- K$_{13}$Fe$_{4}$O$_{17}$ in P1: r²SCAN+U volume 18.2 Å³/atom
- PdVO$_{4}$ in I4$_{1}$md: r²SCAN+rVV10 volume 10.2 Å³/atom
- Si2N3H in Cmc21: DD-r²SCANH excess of the least direct gap over the band gap by DD-r2SCANH 0.20 eV
- C$_{3}$Bi in R$\bar{3}$m: r²SCAN+rVV10 density 5.81 g/cm³, energy above competing phases 42 meV/atom, cohesive energy 6.38 eV/atom, states at Fermi level 0.01 per eV per atom
- Ru(CN)2 in P42/mnm: r2SCAN volume 12.9 Å³/atom
- Mn3Pd11 in Cmmm: PBE largest atomic moment 3.95 μB, magnetisation 0.25 T, size of the spin polarisation at Fermi level 2 %, lead of parallel spins over the best other order -6 meV per magnetic atom
- HfTi$_{2}$Ni$_{9}$ in R3m: r2SCAN volume 11.8 Å³/atom
- GdCr$_{2}$GeSi in I4mm: r2SCAN largest atomic moment 7.09 μB, size of the spin polarisation at Fermi level 25 %, lead of parallel spins over the best other order -217 meV per magnetic atom